First-principles data

## bare Co(0001) slab, surface Co atom (bonded to 9 Co, and to C of the adsorbate; 0.4 Å above the adsorbate-free surface's top heavy atom) beside intact adsorbed 1,3-dimethylimidazol-2-ylidene, coverage = 1.19/nm2
PBEsol ΔSCF on r2SCAN+rVV10 geometries results
remark: its lab check passed, but had no case like this; about the mean of a spin-split line
XPS chemical shift of Co 2p3/2 from the substrate component: -0.04 eV